Simulation summary

* diamond-cubic Ge [Fd-3m], vacancy of Ge next to interstitial F, at the measured lattice, charge -1, spin 1, about Cs symmetry, nucleus: Ge with 3 Ge at 2.47 to 2.53 Å, 3.36 Å from the atom with the most spin: HSE06 hybrid DFT (remark: the ground state is unsure; probably depends on the cell's size; the isotropic part lacks core polarization) isotropic ⁷³Ge hyperfine constant -132 MHz, ⁷³Ge axial hyperfine parameter b (defined by A∥ = a + 2b) -2.81 MHz